crystal, symmetry, case, functional, result
ordered In0.75Ga0.25As0.25P0.25Sb0.5, Cm, -1.5% (001) biaxial strain, DFT-r2SCAN, strain-induced change in total energy 3.970 meV per atom; mean in-plane normal stress in the tension-positive convention -1.464 GPa
Sr2ScSbO6, I4/m, +0.8% biaxial strain in the (110) plane, r²SCAN+rVV10, strain-induced change in total energy 1.805 meV per atom; mean in-plane normal stress in the tension-positive convention 2.759 GPa
CsK3Cl4, Cmmm, +1.5% biaxial strain in the (010) plane, DFT-r2SCAN, strain-induced change in total energy 2.047 meV per atom; mean in-plane normal stress in the tension-positive convention 0.608 GPa
CaC2-type strontium acetylide, -, -1.2% (110) biaxial strain, vdW-DF-cx, strain-induced change in total energy 2.846 meV per atom; mean in-plane normal stress in the tension-positive convention -2.058 GPa
orthorhombic diantimony triselenide, Pnma, uniaxially strained by -2% along [001], r²SCAN+D3(BJ), strain-induced change in total energy 1.258 meV per atom; uniaxial stress (tension positive) -0.746 GPa
CuNbO3, C2/m, "(001) plane strained biaxially by +2%, remaining dimensions unchanged", DFT-PBEsol, strain-induced change in total energy 4.118 meV per atom; mean in-plane normal stress in the tension-positive convention 2.493 GPa
PtAg3, Pm-3m, +1% uniaxial strain along [001], MACE-MPA-0 (machine-learned potential), strain-induced change in total energy 0.348 meV per atom; uniaxial stress (tension positive) 0.661 GPa
tantalum tetratelluride (TaTe4), P4/mcc, strained +3.38% in shear between [110] and [001], r²SCAN+D3(BJ)-ATM, strain-induced change in total energy 1.456 meV per atom; shearing stress 0.488 GPa
Cs5H3F2, C2/m, "(001) plane strained biaxially by +2.4%, remaining dimensions unchanged", r²SCAN+D4, strain-induced change in total energy 3.667 meV per atom; mean in-plane normal stress in the tension-positive convention 0.786 GPa
h-gallium monotelluride, -, "under uniaxial strain of +2.4% in the [1-100] direction, other dimensions fixed", r²SCAN+D3(BJ), strain-induced change in total energy 4.222 meV per atom; uniaxial stress (tension positive) 1.812 GPa
GaAlN2, I-42d, "+2.4% biaxial strain in the (100) plane, other dimensions held", DFT-r2SCAN, strain-induced change in total energy 16.56 meV per atom; mean in-plane normal stress in the tension-positive convention 9.907 GPa
4H-carborundum, P63mc, "(10-10) plane strained biaxially by +3%, remaining dimensions unchanged", EDIP (force field), strain-induced change in total energy 31.96 meV per atom; mean in-plane normal stress in the tension-positive convention 15.86 GPa
TiSi3C4, Amm2, +0.75% uniaxial strain along [010], DFT-r2SCAN, strain-induced change in total energy 0.593 meV per atom; uniaxial stress (tension positive) 2.367 GPa
ordered Ga0.75Al0.25P0.5Sb0.5, P3m1, uniaxially strained by -2% along [11-20], PET-OMat-S (machine-learned potential), strain-induced change in total energy 2.744 meV per atom; uniaxial stress (tension positive) -1.752 GPa
Y2C3N6, C2/m, -2.4% (001) biaxial strain, PET-OMat-S (machine-learned potential), strain-induced change in total energy 7.632 meV per atom; mean in-plane normal stress in the tension-positive convention -4.068 GPa
Al3P2Sb, I-4m2, -1% (001) biaxial strain, DFT-PBEsol, strain-induced change in total energy 1.600 meV per atom; mean in-plane normal stress in the tension-positive convention -1.116 GPa